| Compound | Symmetry | System | Method | Remark | Result |
|---|---|---|---|---|---|
| orthorhombic cadmium manganese telluride (CdMnTe2) | Pmm2, no. 25 | at the lattice parameters of CdZnTe2 | PBEsol | - | lowest q = 0 optical phonon frequency ν_opt (minus sign if imaginary) 22.64 1/cm |
| orthorhombic intermetallic HfCuGa | Immm, no. 71 | - | r2SCAN+SOC | - | DOS within ~0.2 eV of E_F 0.580 states/eV per atom |
| hexagonal hafnium gallium nitride (Hf2GaN) | P63/mmc, no. 194 | uniaxially strained by +1.5% along [1-100] | r2SCAN | without LO-TO splitting | highest Γ-point phonon frequency 536 1/cm |
| orthorhombic Cd4SSe2Te | Amm2, no. 38 | - | r2SCAN | - | volume 29.5 Å3/atom |
| SrAlPt2Sn | I-4m2 | - | GAM | without LO-TO splitting | highest Γ-point phonon frequency 234 1/cm |
| orthorhombic CdPbSTe | Pmm2, no. 25 | - | PBEsol | - | calculated band gap 0.00 eV |
| CoPSe | Pmn21 | - | vdW-DF-cx | - | volume 15.1 Å3/atom |
| tetragonal BaSrCa2P2O | I4mm, no. 107 | uniaxially strained by +0.5% along [001] | r2SCAN | - | ΔE vs. the undeformed cell 0.160 meV/atom; σ (uniaxial, tension positive) 0.411 GPa |
| monoclinic Fr6H2BrCl3 | Cm, no. 8 | - | HISS | - | calculated lowest direct band-gap energy E_dir 4.024 eV |
| V4AuAlC2 | P-6m2 | - | r2SCAN | - | ρ_ph(300 K) in the ab plane 20.45 μΩ-cm; e-ph resistivity at 300 K (I ∥ c) 63.28 μΩ-cm; EPC constant λ 0.258; electron MFP at 300 K 6.830 nm |
| tetragonal beryllium sodium tin sulfide (BeNa2SnS4) | I-4, no. 82 | - | HSE06+BSE | - | lowest direct exciton binding energy 0.367 eV; energy of the lowest optically active exciton 3.079 eV; n at 589 nm including e–h interaction 2.404 |
| tetragonal TlPO4 | I-4, no. 82 | - | SevenNet-0 (machine-learned potential) | doubtful: it relaxed to a cell whose proportions differ from the given one's by over 8% | K_0 16 GPa |